DFT results

[PBEsol on HSE06 geometries] bixbyite In₂O₃, C_O-Hᵢ complex, charge 0, spin 1/2, about C1 symmetry, nucleus: In with 5 O at 2.14 to 2.26 Å and 1 C at 2.20 Å, 2.2 Å from the atom with the most spin (remark: this charge is never the stable one): indium-115 quadrupole coupling constant eQV_zz/h = -265 MHz, ∫(ρ↑ − ρ↓) dV over the atom's Voronoi cell = 0.011 electrons